Computed values

Within derived from AMSET without the carriers' screening of phonons (r2SCAN's bands fitted to HSE06's, with spin-orbit coupling), and from the phonons' Boltzmann equation (r2SCAN), orthorhombic Sr$_{2}$La$_{2}$O$_{5}$ [Cmce] is found to have an n-type zT_max at 600 K with κ$_{lat}$ extrapolated from 300 K of 0.076.

spinel Y$_{2}$MgSe$_{4}$ was studied in derived from AMSET without the carriers' screening of phonons (r2SCAN's bands fitted to HSE06's, with spin-orbit coupling), and from the phonons' Boltzmann equation (r2SCAN), where its n-type zT_max at 600 K with κ$_{lat}$ extrapolated from 300 K equals 0.053.

Within derived from AMSET without the carriers' screening of phonons (r2SCAN's bands fitted to HSE06's, with spin-orbit coupling), and from the phonons' Boltzmann equation (r2SCAN), trigonal Cd$_{3}$Te$_{2}$S [P3m1] is found to have an n-type zT_max at 600 K with κ$_{lat}$ extrapolated from 300 K of 0.133.

Within derived from AMSET without the carriers' screening of phonons (r2SCAN's bands fitted to HSE06's, with spin-orbit coupling), and from the phonons' Boltzmann equation (r2SCAN+rVV10), trigonal NaBiGeTe$_{3}$ [P3m1] is found to have an n-type zT_max at 600 K with κ$_{lat}$ extrapolated from 300 K of 0.618.

Within derived from AMSET without the carriers' screening of phonons (r2SCAN's bands fitted to HSE06's, with spin-orbit coupling), and from the phonons' Boltzmann equation (r2SCAN+rVV10), hexagonal InTe (indium monotelluride) [P6$_{3}$/mmc] is found to have an n-type zT_max at 600 K with κ$_{lat}$ extrapolated from 300 K of 0.459.

Within derived from AMSET without the carriers' screening of phonons (r2SCAN's bands fitted to HSE06's, with spin-orbit coupling), and from the phonons' Boltzmann equation (r2SCAN), tetragonal CdZn$_{4}$Se$_{4}$S [I$\bar{4}$] (temperature: 300) is found to have an n-type zT_max at 600 K with κ$_{lat}$ extrapolated from 300 K of 0.065.

Al2Te2Se [Cc] (temperature: 600, bands: hse06, carriers: electrons, doping: 19) was studied in derived from AMSET without the carriers' screening of phonons (r2SCAN's bands fitted to HSE06's, with spin-orbit coupling), and from the phonons' Boltzmann equation (r2SCAN+rVV10), where its n-type zT_max at 600 K with κ$_{lat}$ extrapolated from 300 K equals 0.67.